PBE0-D3(BJ)//ωB97X-D3(BJ) run on gas-phase dissociative electron attachment e⁻ + SiH3(OEt) → SiH3 + OEt⁻ (remark: not checked against measurements) finished: thermochemical threshold energy at 0 K = 2.93 eV
PBE0-D3(BJ)//ωB97X-D3(BJ) run on gas-phase DEA reaction TaH2F + e⁻ → TaH2⁻ + F (remark: not checked against measurements; a ground state's spin is unsure) finished: thermochemical threshold energy at 0 K = 5.93 eV
B2GP-PLYP-D3(BJ)//ωB97X-D3(BJ) run on the gas-phase dissociative ionization e⁻ + HBr → Br + H⁺ + 2 e⁻ (remark: not checked against measurements) finished: thermochemical threshold energy at 0 K = 17.14 eV
PBE0-D3(BJ)//ωB97X-D3(BJ) run on gas-phase DEA reaction MoO2Cl(OH) + e⁻ → MoOCl(OH)⁻ + O (remark: not checked against measurements) finished: thermochemical threshold energy at 0 K = 4.57 eV
B2GP-PLYP-D3(BJ)//ωB97X-D3(BJ) run on the gas-phase dissociative ionization e⁻ + MgH(OEt) → MgH⁺ + OEt + 2 e⁻ (remark: not checked against measurements; a structure keeps a stray imaginary mode) finished: thermochemical threshold energy at 0 K = 11.14 eV
B2GP-PLYP-D3(BJ)//ωB97X-D3(BJ) run on gas-phase DI channel e⁻ + BF(NH2)2 → 2e⁻ + B(NH2)2⁺ + F (remark: not checked against measurements) finished: thermochemical threshold energy at 0 K = 12.94 eV
r2SCAN-D4//ωB97X-D3(BJ) run on dissociative electron ionisation of isolated YCl3(OH2) (products: YCl3, H2O⁺, 2 e⁻) (remark: not checked against measurements) finished: thermochemical threshold energy at 0 K = 13.53 eV
CCSD(T)//ωB97X-D3(BJ) run on electron-impact fragmentation of HfHF2 gas into the cation HfHF⁺ and the atomic anion F⁻ (remark: not checked against measurements) finished: thermochemical threshold energy at 0 K = 10.87 eV
CCSD(T)//ωB97X-D3(BJ) run on gas-phase ion-pair formation e⁻ + SnMe(vinyl) → Sn(vinyl)⁺ + CH3⁻ + e⁻ (remark: not checked against measurements) finished: thermochemical threshold energy at 0 K = 9.07 eV
ωB97M-V//ωB97X-D3(BJ) run on the gas-phase dissociative ionization e⁻ + AuCl(CO) → Au(CO) + Cl⁺ + 2 e⁻ (remark: not checked against measurements) finished: thermochemical threshold energy at 0 K = 17.66 eV
r2SCAN-D4//ωB97X-D3(BJ) run on the gas-phase dissociative electron attachment e⁻ + SbFBr2 → SbBr2 + F⁻ (remark: not checked against measurements) finished: thermochemical threshold energy at 0 K = 1.26 eV
r2SCAN-D4//ωB97X-D3(BJ) run on gas-phase dissociative ionization e⁻ + SiMe(NH2)3 → SiMe(NH2)2 + NH2⁺ + 2 e⁻ (remark: not checked against measurements) finished: thermochemical threshold energy at 0 K = 15.54 eV
CCSD(T)//ωB97X-D3(BJ) run on gas-phase dissociative ionization e⁻ + Ta(NEt2) → Ta + NEt2⁺ (rearranged) + 2 e⁻ (remark: not checked against measurements; an atom's spin-orbit lowering may be too small) finished: thermochemical threshold energy at 0 K = 8.65 eV
ωB97M-V//ωB97X-D3(BJ) run on dissociative ionization of gaseous InH2(OH) into InH(OH) + H⁺ + 2 e⁻ by electron impact (remark: not checked against measurements) finished: thermochemical threshold energy at 0 K = 16.42 eV
r2SCAN-D4//ωB97X-D3(BJ) run on gas-phase dissociative electron attachment e⁻ + Ru(acac)(CO) → Ru(CO) + acac⁻, acac: acetylacetonato (remark: not checked against measurements) finished: thermochemical threshold energy at 0 K = 1.18 eV
B2GP-PLYP-D3(BJ)//ωB97X-D3(BJ) run on dissociation of an isolated CrO2F molecule into CrOF and O⁻ upon capture of a free electron (remark: not checked against measurements; spin-contaminated) finished: thermochemical threshold energy at 0 K = 2.28 eV
PBE0-D3(BJ)//ωB97X-D3(BJ) run on gas-phase DI channel e⁻ + TeBr4 → 2e⁻ + TeBr3⁺ + Br (remark: not checked against measurements) finished: thermochemical threshold energy at 0 K = 9.47 eV
PBE0-D3(BJ)//ωB97X-D3(BJ) run on gas-phase dissociative electron attachment e⁻ + Ni(dmamp) → Ni + dmamp⁻, dmamp: 1-dimethylamino-2-methyl-2-propoxo (remark: not checked against measurements; the double hybrid and the other functionals disagree) finished: thermochemical threshold energy at 0 K = 1.68 eV
r2SCAN-D4//ωB97X-D3(BJ) run on the gas-phase dissociative ionization e⁻ + LaCl3(NH3) → LaCl3⁺ + NH3 + 2 e⁻ (remark: not checked against measurements) finished: thermochemical threshold energy at 0 K = 11.07 eV
PBE0-D3(BJ)//ωB97X-D3(BJ) run on gas-phase DI channel e⁻ + BeBr2 → 2e⁻ + BeBr⁺ + Br (remark: not checked against measurements) finished: thermochemical threshold energy at 0 K = 13.35 eV
B2GP-PLYP-D3(BJ)//ωB97X-D3(BJ) run on gas-phase dissociative ionization e⁻ + Sb(SiMe3) → Sb⁺ + SiMe3 + 2 e⁻ (remark: not checked against measurements; an atom's spin-orbit lowering may be too small) finished: thermochemical threshold energy at 0 K = 10.93 eV
PBE0-D3(BJ)//ωB97X-D3(BJ) run on electron attachment to an isolated C2F5Cl molecule with dissociation into neutral CF2Cl and the CF3⁻ anion, parent molecule: chloropentafluoroethane (remark: not checked against measurements) finished: thermochemical threshold energy at 0 K = 2.20 eV
PBE0-D3(BJ)//ωB97X-D3(BJ) run on the gas-phase dissociative ionization e⁻ + AsCl2(OEt) → AsCl2 + OEt⁺ (rearranged) + 2 e⁻ (remark: not checked against measurements) finished: thermochemical threshold energy at 0 K = 9.40 eV
r2SCAN-D4//ωB97X-D3(BJ) run on gas-phase dissociative ionization e⁻ + Rh(Me-amd)(CO)2 → Rh(CO)2 + Me-amd⁺ (rearranged) + 2 e⁻, Me-amd: N,N'-dimethylacetamidinato (remark: not checked against measurements) finished: thermochemical threshold energy at 0 K = 12.07 eV